Calculated properties

r2SCAN+rVV10 run on C₁₀H₁₀Br₄MnN₂ (C2/c) finished: energy above the convex hull = 178 meV/atom, cohesive energy (E_coh) = 4.67 eV/atom, volumetric mass density = 2.67 g/cc
r2SCAN run on V5GaGe2 (I4/mcm) (remark: metallic, and in good metals electrons carry most of the heat) finished: Pugh's ratio B/G = 1.37, longitudinal acoustic velocity = 6.28 km s⁻¹, transverse sound velocity = 3.82 km s⁻¹, average sound velocity = 4.22 km s⁻¹, θD = 522 K, minimum lattice contribution to the thermal conductivity = 1.3 W/(m·K)
r2SCAN run on UBe13 (Fm-3c) finished: optical dielectric constant (real part, 633 nm) = 2.7, imaginary part of the dielectric function at 633 nm = 17
r2SCAN run on LaYIn6 (P4/mmm) finished: Bader volume averaged over La sites = 23.5 Å^3, Bader volume averaged over Y sites = 17.6 Å^3, Bader volume averaged over In sites = 27.6 Å^3
r2SCAN+rVV10 run on LaGaTe₂ (P2₁/m) finished: incompressibility = 51 GPa
r2SCAN+U run on SrPuF₅ (C2/c) finished: formation energy from the elements = -4.18 eV/atom
r2SCAN run on Mg14HfSb (Amm2), 121Sb Mössbauer spectrum finished: isomer shift at Sb nuclei (InSb standard) = -0.23 mm/s, e²qQ for Sb = 5.95 mm/s, Vzz(Sb) = -13.6 ×10²¹ V/m², EFG asymmetry (Sb) = 0.67
r2SCAN run on BaPd2Sn (Pmmn) finished: volume per atom = 26.0 Å³ per atom
r2SCAN+rVV10 run on CaZnAsI (R3̄m) finished: ab-plane effective electron mass = 0.11 mₑ
r2SCAN run on Nd(BF₄)₃ (P6₃/m) (remark: 4f levels left out) finished: computed band gap = 8.69 eV
r2SCAN+rVV10 run on Ba₃Sn₂O₇ (Cmmm) finished: volumetric mass density = 6.86 g/cc
r2SCAN run on SrLaAuSi₃ (Fmmm) finished: imaginary part of the interband dielectric function at 0.5 eV = 17, imaginary part of the interband dielectric function at 0.75 eV = 16, imaginary part of the interband dielectric function at 1 eV = 10, imaginary part of the interband dielectric function at 1.25 eV = 13, imaginary part of the interband dielectric function at 1.5 eV = 14, imaginary part of the interband dielectric function at 2 eV = 17
r2SCAN+rVV10 run on C₁₅H₉F₅N₂O₂ (P1̄) finished: formation energy from the elements = -0.44 eV/atom
HSE06 run on Cs₂UF₆ (Immm) finished: computed band gap = 3.53 eV
r2SCAN run on Ca₂Mg₅Pt₃ (Cmc2₁) finished: computed band gap including spin-orbit coupling = 0.00 eV
r2SCAN+rVV10 run on Tl3PaSn2S6 (C2/m) finished: formation energy from the elements = -0.90 eV/atom
r2SCAN run on ZrTi₂Ni₂ (P4/mbm) finished: Vzz(Zr) = 12.8 ×10²¹ V/m², EFG asymmetry (Zr) = 0.00, Zr NQCC (absolute value) = 54.6 MHz, highest ν_NQR(Zr) = 16.4 MHz, Vzz(Ti) = 1.85 ×10²¹ V/m², EFG asymmetry (Ti) = 0.92
HSE06 run on BiAlGeO₅ (C2/c) finished: computed band gap = 3.69 eV
r2SCAN run on Zr₂TeSe (P4mm) finished: Bader volume averaged over Zr sites = 17.2 Å^3, Bader volume averaged over Te sites = 31.9 Å^3, Bader volume averaged over Se sites = 26.3 Å^3
r2SCAN+rVV10 run on C₁₂H₉ClN₄O₃ (Cc) finished: effective mass of electrons = 9.20 mₑ
r2SCAN+rVV10 run on Ag₃VSe₄ (P4̄3m) finished: Pugh's ratio B/G = 3.16, longitudinal acoustic velocity = 2.59 km s⁻¹, transverse sound velocity = 1.22 km s⁻¹, average sound velocity = 1.38 km s⁻¹, θD = 135 K, minimum lattice contribution to the thermal conductivity = 0.30 W/(m·K)
r2SCAN run on PdCuZnAl (P4mm) finished: ħω_p = 8.07 eV, Fermi-surface rms average of vF = 11.2 ×10⁵ m/s, λ × ρ0 = 8.59 ×10⁻¹⁶ Ω m², ħω_p,min = 7.88 eV, largest principal plasma frequency = 8.16 eV, ρλ product along the best axis = 8.40 ×10⁻¹⁶ Ω m²
r2SCAN run on La₅RuIr₂ (Cm) finished: imaginary part of the interband dielectric function at 0.5 eV = 52, imaginary part of the interband dielectric function at 0.75 eV = 40, imaginary part of the interband dielectric function at 1 eV = 30, imaginary part of the interband dielectric function at 1.25 eV = 25, imaginary part of the interband dielectric function at 1.5 eV = 23, imaginary part of the interband dielectric function at 2 eV = 20
r2SCAN run on CaYAgSe2S (Cmcm) finished: me*[100] = 0.45 mₑ, electron effective mass along b = 1.1 mₑ, c-axis electron effective mass = 1.3 mₑ
r2SCAN shifted to the HSE06 gap run on RuGe₄P₄ (P1) finished: zero-frequency electronic refractive index = 3.68, optical dielectric constant = 13.6, real refractive index (589 nm) = 4.35, long-wavelength birefringence = 0.131, birefringence at 589 nm = 0.308, energy at which direct absorption first reaches 1 per micrometre = 2.09 eV
r2SCAN+rVV10 run on Cs2Np2SeS3 (P3m1) finished: energy above the convex hull = 0.0 meV/atom, cohesive energy (E_coh) = 4.81 eV/atom, volumetric mass density = 6.09 g/cc
r2SCAN run on AlTa(PO₄)₂(SO₄) (Cc) finished: hole effective mass along c = 2.4 mₑ, hole effective mass along the b axis = 3.2 mₑ
r2SCAN run on Fe2CoSi (Immm) finished: intensity reflection coefficient at 450 nm = 48 %, intensity reflection coefficient at 550 nm = 51 %, intensity reflection coefficient at 633 nm = 51 %, intensity reflection coefficient at 650 nm = 52 %
r2SCAN run on Zr₅CuGe₃ (P6₃/mcm) finished: formation energy from the elements = -0.74 eV/atom
r2SCAN shifted to the HSE06 gap run on Pr₅C₂Cl₉ (P1̄) (remark: 4f levels left out) finished: computed excess of the optical onset over the energy gap = 0.06 eV, energy at which direct absorption first reaches 10 per micrometre = 2.44 eV, α at 589 nm (direct transitions only) = 0.00 per μm, photovoltaic efficiency limit of a 0.5 μm film from direct optical transitions = 16.3 %
r2SCAN run on Ti₂TaCo (P4/mmm) finished: Bader volume averaged over Ti sites = 10.8 Å^3, Bader volume averaged over Ta sites = 22.7 Å^3, Bader volume averaged over Co sites = 17.4 Å^3
r2SCAN run on Rb₂LiPdF₆ (I4/mmm) finished: minimum lithium–fluorine bond distance d_min = 1.97 Å, minimum palladium–fluorine bond distance d_min = 1.97 Å, minimum rubidium–fluorine bond distance d_min = 2.93 Å